Computed values

1. melt-quenched amorphous InGaZnO$_4$ (quench rate 270 K/ps), O atom (neighbours Ga at 1.88 Å (which has 4 O), Zn at 1.98 Å (4 O), In at 2.11 Å (5 O)), undefected host, quenched structure no. 7: r2SCAN ΔSCF (remark: not checked against measurements; a learned potential made the glass) ΔE$_B$(O 1s) with respect to the pristine-film O average -0.07 eV
2. BCl$_3$ on the (0001) face of low-quartz SiO$_2$ bearing 9.7 geminal silanol groups per nm², 0.70 intact molecules per nm²: r2SCAN+rVV10 E$_{def}$,surf 0.60 eV, ΔE$_{def}$ of the adsorbate 1.12 eV, adsorbate-surface interaction energy relative to the deformed fragments -2.42 eV, non-local dispersion part of the adsorption energy -0.30 eV, adsorption-induced change in zero-point energy 0.03 eV, highest harmonic ν̃ of the adsorbate 800 cm^-1